Computed values

- In2PbSrGe8N14 [P3, No. 143], (0001)-oriented surface: r2SCAN meta-GGA (remark: may be polar) γ_surf 1.43 J m⁻²
- Sn3Ni5Li [Cmcm, No. 63], (011)-oriented surface, no spin: r2SCAN meta-GGA γ_surf 1.03 J m⁻²
- L21 VRu2Ge, (110)-oriented surface: r2SCAN meta-GGA γ_surf 1.95 J m⁻²
- Zr4Ge3Si5 [Amm2], (302) surface: r2SCAN meta-GGA γ_surf 1.37 J m⁻²
- AlNbTe [P4/nmm], (001) surface: r2SCAN meta-GGA γ_surf 0.27 J m⁻²
- Au4CuRb [P-6m2, No. 187], (10-11)-oriented surface: r2SCAN meta-GGA γ_surf 0.70 J m⁻²
- In3Ta6C4 [P-6m2, No. 187], (0001)-oriented surface: DFT (PBEsol) γ_surf 1.00 J m⁻²
- BeCaI4 [P21/c, No. 14], (010)-oriented surface: r2SCAN+rVV10 γ_surf 0.17 J m⁻²
- 1T-niobium ditelluride, (0001)-oriented surface: r2SCAN+rVV10 γ_surf 0.20 J m⁻²
- RhPr3Te4 [I-42d, No. 122], (310)-oriented surface: r2SCAN+rVV10 γ_surf 0.89 J m⁻²
- Ga2HgO4 [Pnma, No. 62], (001)-oriented surface: r2SCAN meta-GGA γ_surf 0.91 J m⁻²
- Be2BO3F [R-3c, No. 167], (0001)-oriented surface: r2SCAN meta-GGA (remark: may be polar) γ_surf 2.05 J m⁻²